Within PBE+D3, ZnSiN2 (P-6m2) is found to have an average volume per atom of 12.3 Å3/atom.

Within LAK, Hf₃SiO₈ (Immm) is found to have an average volume per atom of 11.4 Å3/atom.

Within PBEsol, B3NPAs (Cm) is found to have an average volume per atom of 10.3 Å3/atom.

Within PBE, PrLa3MnPt (I-4m2) is found to have an average volume per atom of 29.9 Å3/atom.